DFT results

* Ca2MnI6 (space group P-31m), sheet, 1 layer: SOGGA electron affinity χ 3.94 eV
* calcium beryllium nitride CaBe2N2 (space group I4/mcm, tetragonal), (100) slab, 5.5 Å slab: TASK electron affinity χ 1.33 eV